Simulation summary

When wurtzite-type AlN with gallium substituted on 12.5% and yttrium on 12.5% of the cation sites (zero external stress, random alloy modelled by one Al36Ga6Y6N48 SQS) is calculated with r2SCAN+rVV10, the theoretical density is 3.978 g/cm3, the effective frequency of polar phonons polarised perpendicular to c is 601 cm^-1 and the effective polar-mode frequency along the c-axis is 538 cm^-1.

We ran harmonic transition-state theory on r2SCAN+rVV10//rev-vdW-DF2 on BH* dissociation into B* and H* on F-covered Rh(111) (13.9 F atoms nm⁻²) (surface cell area 1.01 nm²) (remark: the same calculation in rev-vdW-DF2 missed its lab check on clean surfaces' barriers; an adsorbed state may be short-lived; only an estimate, as no saddle converged; the slab's lower magnetic state isn't used) and found that its decadic logarithm of the forward rate coefficient in s⁻¹ at 200 °C is -6.7, its decadic logarithm of the forward rate coefficient in s⁻¹ at 300 °C is -3.3 and its decadic logarithm of the forward rate coefficient in s⁻¹ at 400 °C is -0.8.

We ran r2SCAN meta-GGA on normal Zn-O bond near the interface of a-SiO2 on a-InGaZnO4 (0.6 Å into the amorphous SiO2 from interface 1, total charge 0, reaction: Zn-O + H2O → Zn-OH + H-O) (remark: one path at one site in one model; the bonds that change differ from those named; only H's modes are counted, with one too many at the saddle; not checked against measurements) and found that its ZPE correction to Ea,fwd with ordinary hydrogen (protium) is -0.066 eV, its zero-point energy contribution to the forward reaction barrier for deuterium is -0.046 eV, its ΔZPE‡_rev (H) is -0.055 eV, its ZPE(transition state) − ZPE(final state) for deuterium is -0.039 eV, its zero-point energy correction to the reaction energy, with hydrogen is -0.010 eV and its ΔE_ZPE (reaction, D) is -0.007 eV.

We ran scalar-relativistic r2SCAN on an isolated pair of neutral Fe and Ni atoms (lowest electronic state found, the interaction energy over the bare nuclei's repulsion) (remark: not checked against measurements) and found that its screening function at an interatomic distance of 0.6 Å is 0.0339, its screening function at an interatomic distance of 0.7 Å is 0.0218, its screening function at an interatomic distance of 0.8 Å is 0.0144, its screening function at an interatomic distance of 0.9 Å is 0.00955, its screening function at an interatomic distance of 1 Å is 0.00628 and its screening function at an interatomic distance of 1.1 Å is 0.00407.

When Ru self-diffusion along the (10-12)[1-210] symmetric tilt grain boundary in hcp Ru is calculated with DFT (PBEsol) (remark: the same calculation in r2SCAN missed its lab check), the energy of formation of a Ru vacancy is 1.74 eV and the energy of formation of a Ru self-interstitial is 4.29 eV.

We ran PBEsol on r2SCAN+rVV10 geometries on an m-ZrO2 (001) slab in vacuum (P21/c, 7 cation layers) (uncovered surfaces) (remark: not checked against measurements) and found that its γ_surf (mean of both faces) is 1.55 J m⁻², its excess energy over the monoclinic bulk crystal (space group P21/c) is 371.0 meV per cation and its magnitude of the vacuum-level step across the film is 0.02 eV.

We ran r2SCAN+rVV10 on the reaction [C4H10O3P]* + Mo(cht)(CO)3 → [C4H10O3P]Mo(cht)(CO)2* + CO (Mo(cht)(CO)3 = tricarbonyl(cycloheptatriene)molybdenum) at a full inhibitor layer of butylphosphonic acid (bound by BuPO3H2 + OH* → PC4H10O3* + H2O; 5.4 per nm²) on non-crystalline Al2O3 with 7.2 surface OH groups per square nanometer (1.11 nm² supercell) (remark: not checked against measurements; one patch of a glass that a learned potential made; the reference layer relaxed to a lower form; the slab has a lower form) and found that its adsorbed-product state energy with respect to the isolated reactants is 1.91 eV and its overall reaction energy, separated reactants to separated products is 1.93 eV.

We ran PBEsol + Landauer transport on the interface between fcc Cu(111) and Re2Al(103) (space group C11b) (bottom-to-top order, 18:5 surface-cell match, maximum strain 1.5%, 3° twist between close-packed rows of successive crystals) (remark: the same calculation in r2SCAN missed its lab check on sharp joins of pure metals; an idealized interface) and found that its area-normalized resistance is 1.34 fΩ m², its ⟨R⟩ for electrons impinging from the bottom Cu lead is 65.4 %, its mean R for electrons entering the interface from the upper Re2Al is 37.5 % and its conductance per area from the Landauer formula is 0.3841 ×10¹⁵ S/m².

When Nb on Mo's site in 2H-MoSe2 in P63/mmc (in the growth that favours it most, with chemical potentials relative to the elements of -1.6 eV for Nb and -0.85 eV for Mo) is calculated with r2SCAN+rVV10 with HSE06 band edges + a hydrogenic model with r2SCAN's band mass (remark: not checked against measurements), the formation energy E_f of the defect with charge 0 for a Fermi level at the top of the valence band is 0.28 eV.

When an O atom (bonded to 3 In and 1 Ga; 3.60 Å from the defect) at an O vacancy holding two H (charge +2; as one H on metal and a hydroxyl; the missing O was bonded to 1 In and 2 Ga; nearest metals In at 2.0 Å, Ga at 2.2 Å, Ga at 2.2 Å, Ga at 3.2 Å and In at 3.3 Å) in non-crystalline In-Ga oxide of metal composition In:Ga = 1:1 is calculated with r2SCAN meta-GGA (remark: not checked against measurements; a learned potential made the glass; the structure isn't a minimum in HSE06; without the cell's charged background, about 0.2 eV higher per unit of positive charge; with the core hole its sign may differ), the O 1s BE shift (initial state only) vs. mean O BE of the defect-free film is 0.64 eV and the initial-state O 1s core-level binding energy shift relative to the same atom in the defect-free structure is 0.06 eV.

We ran r2SCAN meta-GGA on Al on Ga's site next to interstitial H in β-Ga2O3 in C2/m (charge +1, at a 6-fold site of Ga, Cs symmetry, local vibrational mode: the 2nd highest of 2, a bend or wag of H across its bond to O) and found that its harmonic vibrational wavenumber is 1027 cm^-1 and its ω_harm (¹⁶O→¹⁸O, one O at 0.97 Å from defect H) is 1024 cm^-1.

When Be-alloyed rock-salt MgO containing 2 Be in place of Mg per 16 formula units (one quasi-random cell, (111) film at 0% biaxial strain, space group Cm, pseudocubic axes a ≤ b ≤ c) is calculated with DFT (PBEsol) (remark: not checked against measurements), the lattice parameter along the a axis is 4.185 angstrom, the b-axis length is 4.185 angstrom, the unit-cell edge length c is 4.199 angstrom, the V per formula unit is 18.38 Å³ and the maximum absolute deviation of the lattice angles α, β, γ from 90° is 0.6 deg.

We ran r2SCAN+rVV10 on the etch step (*Ge)3GeCl + Cl2(g) → (*Ge)2GeCl2 + *GeCl (Cl2 breaking the Ge-Ge back bond) on Ge(111) with one Cl bonded to every outermost Ge atom (1.25 nm² surface cell) (remark: not checked against measurements) and found that its E_ads before reaction (negative = bound) is -0.17 eV.

When F on an interstitial site at the (131) twin boundary in C54-structured TiSi2 (areal solute density 1/0.73 nm⁻², indices referred to a cell with a < b < c) is calculated with r2SCAN meta-GGA (remark: not checked against measurements), the Rice-Wang ΔW_sep per solute, no solute migration to a better surface site after cleavage (< 0 embrittling) is -2.58 eV, the segregation-induced change in ideal work of fracture per unit area, solute staying at its as-cleaved site is -0.57 J m⁻² and the EFS^seg (interstitial site in bulk TiSi2, solute unmoved by the cleavage, negative = binding) is -3.59 eV.

When the reaction Ga(C2H5)3(g) + H* → Ga(C2H5)2* + C2H6(g) (exchange with a surface group; the molecule's C atom bonds to the surface group's H atom, and the rest of the molecule stays on the surface) at a surface P atom on H-covered InP(001)-2×2 (one H on each dimer, 1.39 nm² cell) is calculated with transition-state theory on r2SCAN+rVV10 (remark: not checked against measurements), the log10 of the rate constant in s⁻¹ from the adsorbed state at 400 °C is 6.1, the log10 of the rate constant in s⁻¹ from the adsorbed state at 550 °C is 7.3 and the log10 of the rate constant in s⁻¹ from the adsorbed state at 700 °C is 8.1.

We ran rev-vdW-DF2 on solid W(C6H5O)6 (C6H5O has SMILES [O-]c1ccccc1) (4 formula units per primitive cell of the P21/c molecular crystal) and found that its density ρ is 1.668 g/cm3 and its unit cell dimension along the unique axis is 16.109 angstrom.

We ran rev-vdW-DF2 on the reaction Cu(hfac)2* → Cu(CF3C(O)CC(CF3)O)(hfac)* + H* on Al-terminated θ-CuAl2(001) precovered with 3.8 CH3 per nm² (1.83 nm² cell, hfac: hexafluoroacetylacetonate) (remark: this method missed its lab check on clean surfaces' barriers; the surface itself rearranges; it may split as it lands; the search may have missed a lower arrangement of the layer) and found that its activation energy from the adsorbed reactant is 2.49 eV.

When a free-standing (101) film of 8 cation layers cut from polar orthorhombic (Pca21) HfO2 (polar axis c, with 1 H2O taken up on each face and 1 × (H⁺ taken off on the positive face and H⁺ added on the negative face) per 36 Å² cell) is calculated with r2SCAN+rVV10 (remark: not checked against measurements), the cation interlayer distance d_1,2, counted from the positive polar face is 1.640 angstrom, the cation interlayer distance d_2,3, counted from the positive polar face is 1.836 angstrom, the cation interlayer distance d_3,4, counted from the positive polar face is 1.822 angstrom, the cation interlayer distance d_4,5, counted from the positive polar face is 1.810 angstrom, the cation interlayer distance d_5,6, counted from the positive polar face is 1.795 angstrom and the cation interlayer distance d_6,7, counted from the positive polar face is 1.854 angstrom.

When substitutional Bi on the Ga site in monoclinic GaAl7N8 in Cm (ordered alloy) is calculated with HSE06 hybrid DFT, the distance between Bi and its nearest neighbor N in the +2 charge state is 2.06 angstrom, the displacement of Bi from the lattice site in charge state +2 is 0.02 angstrom, the distance between Bi and its nearest neighbor N in the +1 charge state is 2.15 angstrom, the displacement of Bi from the lattice site in charge state +1 is 0.02 angstrom, the distance between Bi and its nearest neighbor N in the 0 charge state is 2.21 angstrom and the displacement of Bi from the lattice site in charge state 0 is 0.08 angstrom.

We ran HSE06 hybrid DFT on O interstitial in a W(110)/monoclinic HfO2(010)/W(110) stack (interface 2, 1.6 Å from the electrode's surface plane, 9.4×10¹³ /cm²) (remark: one site in one model) and found that its Bader charge transfer from defect to electrode, in electrons gained by the electrode is -0.96 and its Bader charge of the O atom is -1.34 e.

We ran B3LYP-D4/C-PCM on the third intermediate in the aqueous cleavage of the Si-N bond of Si(NH2)3-N(SiH3)2 (a cluster model of silicon nitride) by water (helped by H2PO4⁻) (3 further explicit waters, etchant at 1 mol/L, associative path; at this point: adduct) and found that its length of the Si–N bond to the leaving group is 2.136 angstrom, its interatomic distance between Si and O in the new bond is 1.663 angstrom and its angle subtended at the central atom by the added group and the leaving group is 84 deg.

We ran scalar-relativistic MP2 on an isolated pair of neutral Kr and Ag atoms (lowest electronic state found, head-on collision, by centre-of-mass energy) (remark: not checked against measurements) and found that its closest-approach distance at 1 eV is 2.290 angstrom, its closest-approach distance at 3 eV is 2.000 angstrom, its closest-approach distance at 10 eV is 1.701 angstrom, its closest-approach distance at 30 eV is 1.433 angstrom, its closest-approach distance at 100 eV is 1.147 angstrom and its closest-approach distance at 300 eV is 0.911 angstrom.

When Cu diffusing by the vacancy mechanism in hexagonal TiB2 in P6/mmm (substituting for Ti, as a complex with a vacant Ti site) is calculated with r2SCAN meta-GGA (remark: this method missed its lab check; may not be converged with the cell's size; an upper bound), the extrinsic diffusion activation energy (fixed vacancy concentration) is 4.85 eV.

When gaseous Co(MeCp) (name: (methylcyclopentadienyl)cobalt) is calculated with ωB97M-V//ωB97X-D3(BJ), the change in cation energy upon geometry optimization from the neutral structure is -0.04 eV and the energy change of the anion on relaxation from the neutral geometry is -0.04 eV.